According to r2SCAN+rVV10, the (010) surface of Ca2AlGeAs [P21/m] (16.9 Å film) has a computed bandgap energy of 0.66 eV. At the DFT-r2SCAN level, the (110) surface of MgMnRhPt [F-43m] (8.6 Å film) shows an electronic DOS in a window of about ±0.2 eV centered on the Fermi energy of 0.516 states/eV per atom, a spin polarization near the Fermi level of 10.88 % and a maximum site-projected spin moment of 4.098 μB.